bare Si0.5Ge0.5(100), with buckled dimers (p(2×2)), surface Si atom (bonded to 3 Si and Ge, and to Ru of the adsorbate; 1.7 Å below the adsorbate-free surface's top heavy atom) beside intact adsorbed Ru(EtCp)2, coverage 0.82 per nm²; r2SCAN+rVV10 (remark: one random arrangement of the alloy; partly dissociated, with a bond stretched by over 18%); shortest bond length Si-Si 2.38 Å; longest bond length Si-Si 2.39 Å; bond length Si-Ge 2.40 Å; bond length Si-Ru (to the adsorbate) 2.60 Å
bare C54-TiSi2(001), surface Si atom (bonded to 2 Si and 4 Ti, and to O of the adsorbate; 0.1 Å below the adsorbate-free surface's top heavy atom) beside reacted SO2 (split into 2 × O (on Si and Ti) and S (on Si and Ti)), coverage 0.64 per nm²; r2SCAN+rVV10 (remark: the thin slab distorts; the surface is metastable, as it has a lower form; other products may be lower); shortest bond length Si-Si 2.42 Å; longest bond length Si-Si 2.51 Å; shortest bond length Si-Ti 2.57 Å; longest bond length Si-Ti 3.11 Å; bond length Si-O (to the adsorbate) 1.78 Å